Computed values

PBEsol predicts that the orthorhombic TiCu2 (010) surface (Cmcm) (6.8 Å film) has a work function of 4.45 eV. HSE06 predicts that the tetragonal IrPt3 (100) surface (P4/nmm) (5.5 Å film) has a work function of 5.67 eV. r2SCAN gives the (010) surface of TaV2N (C2/m) (8.7 Å film) a work function of 4.40 eV. HSE12s+SOC predicts that the hexagonal NbCu2 (11-20) surface (P6/mmm) (8.5 Å film) has a work function of 4.70 eV. r2SCAN predicts that the orthorhombic PtPd5Cu6 (010) surface (Cmmm) (6.3 Å film) has a work function of 5.04 eV. r²SCAN+SOC gives the orthorhombic ScHfAg (001) surface (Pnma) (6.0 Å film) a work function of 3.70 eV. r²SCAN+rVV10 gives the tetragonal Nb8Ni (100) surface (I4/mmm) (9.6 Å film) a work function of 3.76 eV. HSE12s gives a (001)-oriented film of Mo (about 8 Å thick) a work function of 4.22 eV. HSE06 gives a (010)-oriented film of Rh3CuZn2 (about 13 Å thick ({110} on the underlying cubic axes), with Au for the outermost Cu) a work function of 5.15 eV. HSE06 gives the rhombohedral Co2Pd2Ni (11-20) surface (R3m) (7.8 Å film) (remark: doubtful: the run may have ended in a false, metastable or unconverged electronic or spin state) a work function of 4.35 eV. HSEsol predicts that the (11-20) surface of HfTe (P-6m2) (5.5 Å film) has a work function of 3.74 eV. PBEsol gives the tetragonal Y4Al2O (100) surface (I4/mmm) (4.5 Å film) a work function of 2.86 eV.